Simulation summary

According to r²SCAN+rVV10, NaTi3Sb5 (P6/mmm) has a formation energy of -0.4 eV/atom. According to r²SCAN+rVV10, cadmium indium bismuth oxide (CdIn$_{35}$Bi$_{35}$O) (Pm, #6) has a formation energy of 0.0 eV/atom. At the r²SCAN+rVV10 level, lithium calcium arsenide (LiCaAs) (Pnma, #62) shows a formation energy of -1.2 eV/atom. According to r²SCAN+rVV10, HgNa$_2$Po$_2$Sr$_2$Te (R$\bar{3}$m, #166) has a formation energy of -1.2 eV/atom.